Simulation summary

Crystal	Symmetry	Theory	Surface energy [J/m²]
(01-1)-oriented Ca4ZrN4 surface	P-1	r²SCAN+rVV10	1.2